Calculated properties

* hydroxyl-covered β-Ga2O3(010) surface bearing 5.8 terminal and 5.8 bridging OH groups nm⁻², reaction O-GaEt2* + O3 → O-GaEt(CH2CH2-OOOH)* (oxidant's insertion; following O-H* + GaEt3 → O-GaEt2* + C2H6; the grafted Ga is bonded to one O and one OH of the surface), periodic surface cell, 1.37 nm²: r2SCAN+rVV10 length of the new C-O bond in the product 1.44 Å, length of the new H-O bond in the product 0.98 Å
* dissociation of adsorbed SiH into adsorbed H and Si on Pt(111): rev-vdW-DF2 Si-H distance in the transition state (breaking bond) 1.55 Å, magnitude of the transition state's imaginary frequency (rigid slab) 764 cm-1, net Bader charge on the adsorbate in the transition state 1.15 e, zero-point correction to the forward barrier -0.05 eV
* the second intermediate in the aqueous cleavage of the Si-N bond of Si(NHSiH3)2(NH2)-NH2 (a cluster model of silicon nitride) by F⁻ with NH4⁺, 3 further explicit waters, etchant at 1 mol/L, its parts already together, associative path; at this point: adduct: ωB97M-V/SMD//B3LYP-D4 Si-N Wiberg bond order (bond to the leaving group) 0.43, intrinsic atomic orbital charge on the central Si 1.76 e, intrinsic atomic orbital charge on the leaving N -0.77 e, Si-F Wiberg bond order (new bond) 0.45
* non-crystalline Ga-Zn oxide of metal composition Ga:Zn = 1:2, Zn atom (bonded to 4 O; to 5 O without the defect; 2.87 Å from the defect) at interstitial H (charge -1; as H on metal; nearest metals Zn at 1.6 Å, Zn at 1.7 Å, Zn at 2.9 Å, Zn at 3.1 Å and Ga at 3.2 Å): HSE06 on r2SCAN geometries (remark: such values missed their lab check; a learned potential made the glass; usually not the lowest form at this charge) quadrupole coupling C_Q of ⁶⁷Zn 9.8 MHz
* surface reaction O3_ads → O2_ads + O_ads on Rh(211) with 5.6 × 10¹⁴ cm⁻² of preadsorbed Cl, cell cross-section 1.07 nm^2: harmonic transition-state theory on optB88-vdW//rev-vdW-DF2 (remark: the same calculation in rev-vdW-DF2 missed its lab check on clean surfaces' barriers; an adsorbed state may be short-lived; no saddle, as the path falls straight to the products; may be too fast, as any rise to the separated fragments isn't counted; a reactant or product has no intact minimum) log10 of the backward rate constant in s⁻¹ (300 °C, per site at unit coverages) 1.8
* vitreous La2Si2O7, reaction Si-O + HF → Si-F + H-O of one molecule with one Si-O bond, attack on Si with 4 O ligands, at one bond of length 1.61 Å selected for a low TS, leaving O attached to 1 Si and 2 La at 121° and 125° relative to the bond: PBE0-D3(BJ) on r2SCAN+rVV10 geometries (remark: a learned potential made the glass; the attacked bond doesn't fully break) calculated gap of the cell at Γ (at the transition state) 7.04 eV, calculated gap of the cell at Γ (in the product) 7.05 eV
* fragmentation of surface-bound SiH3CH3 into CH3 and SiH3 adsorbates on Si-terminated NbSi2(10-12) after preadsorption of 6.5 × 10¹⁴ Br atoms/cm², cell cross-section 1.53 nm^2: optB88-vdW//rev-vdW-DF2 (remark: not checked against measurements; the surface itself rearranges; an adsorbed state may be short-lived) reaction energy (each species adsorbed separately) 0.33 eV
* vitreous As2Se3, one He atom, static geometry at the minimum-energy site of one simulation cell, centre 3.27 Å from the closest atom of the guest-free glass, closest contact He···Se = 3.38 Å: r2SCAN+rVV10 (remark: a learned potential made the glass) harmonic wavenumber of the guest with the glass held still (highest mode) 140 cm-1, harmonic wavenumber of the guest with the glass held still (2nd highest mode) 90 cm-1